PET-OMAD-S (machine-learned potential) run on hexagonal ZrAuIn (P63mc) finished: elastic stiffness coefficient c44 = 52.41 GPa, Poisson's ratio (Voigt–Reuss–Hill average) = 0.315, isotropic aggregate V_P = 3.793 km s⁻¹, transverse elastic wave velocity in the polycrystal = 1.972 km s⁻¹, Debye temperature derived from elastic moduli = 241.3 K
HSE12s run on tetragonal MgSc2Ni (P4/mmm), (110) slab, 9.0 Å thick film finished: calculated energy band gap = 0.00 eV
TM run on tetragonal Ca8PdAu5 (I-4), neutral Au vacancy defect (Vac_Au) (site 1 of 2), 28-atom supercell finished: DOS near E_F (about ±0.4 eV) = 0.566 states/eV per atom
DFT (r2SCAN) run on Nb4Co3Ni3Al2 (Pm) finished: avg. distance from Co to its 12 NNs = 2.614 angstrom, avg. distance from Ni to its 12 NNs = 2.620 angstrom